First-principles data

Task: estimate the B3PW91 result for Cd6S5Se (P31m).
Answer: calculated bandgap 2.39 eV

Task: estimate the EV93 result for Ag$_{2}$Sb$_{2}$MnSe$_{6}$ (C2) (C2-type order, 44% pairs of dissimilar atoms).
Answer: calculated bandgap 0.00 eV

Task: estimate the HSE06 result for ZrSnPtS6 (P-31c).
Answer: calculated bandgap 2.14 eV

Q: What does r2SCAN-L give for Re$_{3}$Fe$_{3}$Ga$_{2}$ (Pmmm)?
A: The calculated bandgap is 0.00 eV.